SiO2 on (001) silicon, mean line of the regular Si atoms inside the amorphous SiO2 in a stack
functional: HSE06 ΔSCF
remark: one small model of the interface; includes this model's interface dipole
core-level Si 2p binding energy (from the valence band maximum of Si, calibrated to one measured line): 103.24 eV

Si(001)-supported HfO2/SiO2 containing Al dopants, mean line of the regular Si atoms inside the Si in a stack
functional: HSE06 ΔSCF
remark: one small model of the interface
core-level Si 2p binding energy (from the valence band maximum of Si, calibrated to one measured line): 99.14 eV